First-principles data

Compound	Symmetry	Case	Functional	Result
orthorhombic GdNiZnGa₃	Cmcm, #63	-	PBEsol, harmonic	lowest zone-centre optic phonon wavenumber calculated with PBEsol (negative when imaginary) 81 cm-1; highest Γ-point phonon frequency without LO-TO splitting (PBEsol) 283 cm-1; minimum phonon wavenumber over wave vectors that double the unit cell (DFT-PBEsol, negative when imaginary) 44 cm-1; largest imaginary phonon frequency from PBEsol (shown as negative, 0 if none) 0 cm-1; PBEsol highest phonon frequency ω_max 284 cm-1; average phonon frequency (PBEsol) 147 cm-1
orthorhombic CsCuCd₂Se₃	Ama2, #40	element: Cs	a learned potential, harmonic, on a structure that the potential relaxed and DFT didn't	lowest Γ-point optical phonon frequency from a machine-learned potential (negative if imaginary) 30 cm-1; ω_max(Γ) (MLIP, no LO-TO splitting) 244 cm-1; lowest phonon frequency at cell-doubling wavevectors from a machine-learning potential (negative if imaginary) 20 cm-1; wavenumber of the largest imaginary mode from a machine-learned force field (written as negative, 0 if absent) 0 cm-1; upper limit of the phonon spectrum predicted by an ML potential 246 cm-1; average vibrational frequency calculated with a machine-learned force field 111 cm-1